Calculated properties

formula  space group  functional  result
KMn(CN)3  P21/c  DFT-HSE06  calculated direct gap Eg^dir 2.14 eV
Cs2Cr(NO3)5  P3221  DFT-HSE06  calculated direct gap Eg^dir 4.78 eV
KCuTcCl6  P-31c, No. 163  DFT-HSE06  calculated direct gap Eg^dir 1.33 eV
ScNb(PO4)2(SO4)  Cc, No. 9  DFT-HSE06  calculated direct gap Eg^dir 4.15 eV; calculated energy gap including spin-orbit interaction 4.14 eV